Simulation summary

Task: estimate the PBE result for Li3TaSe4 (P-43m).
Answer: calculated density 3.42 g/cm³, E_compound − E_competing phases -19 meV per atom and E_coh per atom 3.98 eV/atom